DFT results

Crystal & Symmetry & System & Theory & ΔEf [eV/atom] \\
\hline
ruthenium oxide Ru₃O₄ & P1̄, triclinic & - & r2SCAN meta-GGA & -0.96 \\
gold germanide Au₂Ge & Pmma, orthorhombic & NM calculation & r2SCAN meta-GGA & 0.05 \\
niobium phosphide Nb₄P₃ & I4̄3d, cubic & - & r2SCAN meta-GGA & -0.91 \\
strontium iron hydride Sr₂FeH₆ & Fm3̄m, cubic & - & r2SCAN meta-GGA & -0.58 \\
calcium beryllium phosphide CaBe₅P₄ & R3m, rhombohedral & - & r2SCAN meta-GGA & -0.53 \\
Ge₂O₇W & P2₁, monoclinic & - & r²SCAN+rVV10 & -2.04 \\
strontium scandium indium antimonide Sr₃ScInSb₄ & Pnnm, orthorhombic & - & HSE06 hybrid DFT & -0.99 \\
Hf₂K₃MgTe₁₀Ti₂ & P1̄, triclinic & - & r2SCAN meta-GGA & -1.04 \\
TaNiGa intermetallic & Cmcm, orthorhombic & NM calculation & r2SCAN meta-GGA & -0.39 \\
magnesium tungsten selenide Mg₂WSe₅ & P2₁/c, monoclinic & - & r²SCAN+rVV10 & -0.89 \\
sodium calcium vanadium oxide NaCaVO₄ & Cmcm, orthorhombic & - & r2SCAN meta-GGA & -2.84 \\
cadmium zinc iron sulfide Cd₂Zn₅Fe₂S₁₀ & Pma2, orthorhombic & - & r²SCAN+rVV10 & -0.76 \\